DFT results

r2SCAN gives tetragonal NaN3 (I-4m2) a volume of 18.8 Å³ per atom.